When BaCu4Ga2 (I4/mcm) is calculated with r²SCAN, the barium 5d density of states at the Fermi energy per eV per barium atom is 0.67, the copper 3d density of states at the Fermi energy per eV per copper atom is 0.15, the gallium 4s density of states at the Fermi energy per eV per gallium atom is 0.054 and the gallium 4p density of states at the Fermi energy per eV per gallium atom is 0.78.
We ran r²SCAN on Ni₃Pt₂Al₄ (C2/m, no. 12) and found that its nickel 3d density of states at the Fermi energy per eV per nickel atom is 0.39, its platinum 5d density of states at the Fermi energy per eV per platinum atom is 0.17 and its aluminum 3p density of states at the Fermi energy per eV per aluminum atom is 0.19.